CCSD(T)//ωB97X-D3(BJ) predicts that gaseous GeF2 (name: difluorogermylene) (remark: not checked against measurements) has an adiabatic IP of 11.59 eV, a VEA of 0.57 eV, an adiabatic EA of 0.71 eV and a vertical detachment energy of the anion of 0.92 eV.
CCSD(T)//ωB97X-D3(BJ) gives gaseous BiMe2 (name: dimethylbismuth) an adiabatic IP of 7.14 eV.
PBE0-D3(BJ)//ωB97X-D3(BJ) predicts that gaseous GaI3 (name: gallium triiodide) (remark: not checked against measurements) has an adiabatic IP of 9.18 eV and an adiabatic EA of 2.18 eV.
PBE0-D3(BJ)//ωB97X-D3(BJ) predicts that gaseous V(O)H3 (name: trihydridooxovanadium) (remark: not checked against measurements; lacks the spin-orbit correction) has an adiabatic ionisation potential (AIP) for forming the rearranged cation of 7.06 eV.